First-principles data

| formula | space group | theory | result |
|---|---|---|---|
| monoclinic MnCrSi₂O₆ | C2/c | r²SCAN+U+rVV10 | magnetic moment per atom 0.00 μB/atom |
| orthorhombic USc₂Hf₂Pt₅ | Cmcm | DFT-r2SCAN | volume per atom 19.4 Å³/atom |
| cubic RhCu₃Al₄ | Im-3m | DFT-r2SCAN | calculated energy gap 0.00 eV |
| tetragonal EuRe₂Ru₂B₄ | P-4 | DFT-PBE | max. atomic moment 6.54 μB; μ_0M_s 0.00 T; absolute value of the spin polarization at EF 0.0 %; min(E_non-FM) − EFM -6 meV per magnetic atom |